Calculated properties

* Ag₄Bi₂O₅ in Pnna, orthorhombic, temperature: 300: Boltzmann equation in PET-MAD, on a structure that the potential relaxed and DFT didn't wave-like tunneling fraction of κ_L at 300 K from the Boltzmann transport equation with a machine learning potential 40.31 %, 4-phonon scattering normalised by total scattering for heat-transporting modes at 300 K (phonon Boltzmann equation, MLFF) 15.2 %, Λ_50 at 300 K (phonon BTE, MLIP) 5.7 nm, a-axis lattice thermal conductivity at 300 K (BTE, machine-learned potential) 1.13 W/(m K), lattice thermal conductivity κ_b at 300 K from BTE calculations with an ML potential 0.67 W/(m K), c-axis κ_lat at 300 K from Boltzmann transport with a machine-learned force field 0.71 W/(m K)
* CuPtO₂ in Pmmm, orthorhombic, temperature: 300: Boltzmann equation in PET-MAD, on a structure that the potential relaxed and DFT didn't wave-like tunneling fraction of κ_L at 300 K from the Boltzmann transport equation with a machine learning potential 0.24 %, 4-phonon scattering normalised by total scattering for heat-transporting modes at 300 K (phonon Boltzmann equation, MLFF) 7.0 %, Λ_50 at 300 K (phonon BTE, MLIP) 78.8 nm, a-axis lattice thermal conductivity at 300 K (BTE, machine-learned potential) 26.30 W/(m K), lattice thermal conductivity κ_b at 300 K from BTE calculations with an ML potential 67.68 W/(m K), c-axis κ_lat at 300 K from Boltzmann transport with a machine-learned force field 23.09 W/(m K)
* NaAg3NiPdO6 in R3c, temperature: 300: Boltzmann equation in PET-MAD, on a structure that the potential relaxed and DFT didn't wave-like tunneling fraction of κ_L at 300 K from the Boltzmann transport equation with a machine learning potential 4.81 %, 4-phonon scattering normalised by total scattering for heat-transporting modes at 300 K (phonon Boltzmann equation, MLFF) 16.6 %, Λ_50 at 300 K (phonon BTE, MLIP) 20.8 nm, a-axis lattice thermal conductivity at 300 K (BTE, machine-learned potential) 7.17 W/(m K), lattice thermal conductivity κ_b at 300 K from BTE calculations with an ML potential 7.17 W/(m K), c-axis κ_lat at 300 K from Boltzmann transport with a machine-learned force field 9.34 W/(m K)
* Ru₄Ga₄Ge₄Si in Cmce, orthorhombic, temperature: 300: Boltzmann equation in PET-MAD, on a structure that the potential relaxed and DFT didn't wave-like tunneling fraction of κ_L at 300 K from the Boltzmann transport equation with a machine learning potential 11.21 %, 4-phonon scattering normalised by total scattering for heat-transporting modes at 300 K (phonon Boltzmann equation, MLFF) 4.8 %, Λ_50 at 300 K (phonon BTE, MLIP) 28.4 nm, a-axis lattice thermal conductivity at 300 K (BTE, machine-learned potential) 3.59 W/(m K), lattice thermal conductivity κ_b at 300 K from BTE calculations with an ML potential 4.34 W/(m K), c-axis κ_lat at 300 K from Boltzmann transport with a machine-learned force field 4.01 W/(m K)
* Cs₂RbTlCu₄Ge₄Se₁₂ in P4cc, tetragonal, temperature: 300: Boltzmann equation in PET-MAD, on a structure that the potential relaxed and DFT didn't wave-like tunneling fraction of κ_L at 300 K from the Boltzmann transport equation with a machine learning potential 50.95 %, 4-phonon scattering normalised by total scattering for heat-transporting modes at 300 K (phonon Boltzmann equation, MLFF) 17.5 %, Λ_50 at 300 K (phonon BTE, MLIP) 2.2 nm, a-axis lattice thermal conductivity at 300 K (BTE, machine-learned potential) 0.23 W/(m K), lattice thermal conductivity κ_b at 300 K from BTE calculations with an ML potential 0.23 W/(m K), c-axis κ_lat at 300 K from Boltzmann transport with a machine-learned force field 0.64 W/(m K)
* orthorhombic zinc germanium nitride, temperature: 300: Boltzmann equation in PET-MAD, on a structure that the potential relaxed and DFT didn't wave-like tunneling fraction of κ_L at 300 K from the Boltzmann transport equation with a machine learning potential 0.37 %, 4-phonon scattering normalised by total scattering for heat-transporting modes at 300 K (phonon Boltzmann equation, MLFF) 3.5 %, Λ_50 at 300 K (phonon BTE, MLIP) 454.0 nm, a-axis lattice thermal conductivity at 300 K (BTE, machine-learned potential) 67.71 W/(m K), lattice thermal conductivity κ_b at 300 K from BTE calculations with an ML potential 63.97 W/(m K), c-axis κ_lat at 300 K from Boltzmann transport with a machine-learned force field 70.78 W/(m K)
* Sr₂AuAs in Fm-3m, cubic, temperature: 300: Boltzmann equation in PET-MAD, on a structure that the potential relaxed and DFT didn't wave-like tunneling fraction of κ_L at 300 K from the Boltzmann transport equation with a machine learning potential 12.92 %, 4-phonon scattering normalised by total scattering for heat-transporting modes at 300 K (phonon Boltzmann equation, MLFF) 11.9 %, Λ_50 at 300 K (phonon BTE, MLIP) 3.6 nm, a-axis lattice thermal conductivity at 300 K (BTE, machine-learned potential) 1.13 W/(m K), lattice thermal conductivity κ_b at 300 K from BTE calculations with an ML potential 1.13 W/(m K), c-axis κ_lat at 300 K from Boltzmann transport with a machine-learned force field 1.13 W/(m K)
* LaAcAs₂ in P4/mmm, tetragonal, temperature: 300: Boltzmann equation in PET-MAD, on a structure that the potential relaxed and DFT didn't wave-like tunneling fraction of κ_L at 300 K from the Boltzmann transport equation with a machine learning potential 0.34 %, 4-phonon scattering normalised by total scattering for heat-transporting modes at 300 K (phonon Boltzmann equation, MLFF) 14.4 %, Λ_50 at 300 K (phonon BTE, MLIP) 39.3 nm, a-axis lattice thermal conductivity at 300 K (BTE, machine-learned potential) 8.88 W/(m K), lattice thermal conductivity κ_b at 300 K from BTE calculations with an ML potential 8.88 W/(m K), c-axis κ_lat at 300 K from Boltzmann transport with a machine-learned force field 8.62 W/(m K)